orthorhombic Cu2YKO4 (space group Amm2)
functional: TPSS
remark: doubtful: it includes the strain energy of another functional's geometry
formation enthalpy: -1.5 eV per atom

NbSiCSn (space group P3m1)
functional: r2SCAN
formation enthalpy: 0.5 eV per atom

orthorhombic ZrHf2GeO8 (space group Cmmm)
functional: PBEsol
formation enthalpy: -3.1 eV per atom

trigonal Al2ScBSb4 (space group P3m1)
functional: PET-MAD-S 1.6 (machine-learned potential)
formation enthalpy: 0.0 eV per atom